Task: estimate the r2SCAN result for a Ga atom (neighbours O at 1.89, 1.89, 1.92 and 2.01 Å; H at 1.75 Å; nearest metal Ga at 2.95 Å; 1.75 Å from the defect) at interstitial H (charge -1; as H on metal; nearest metals Ga at 1.8 Å, In at 2.0 Å, Zn at 2.3 Å, Ga at 2.9 Å and In at 3.2 Å) in glassy InGaZnO4 (remark: such values missed their lab check; a learned potential made the glass; usually not the lowest form at this charge; includes a lasting rearrangement of the glass).
Answer: quadrupole coupling C_Q of ⁷¹Ga 16.0 MHz and field-gradient asymmetry η 0.21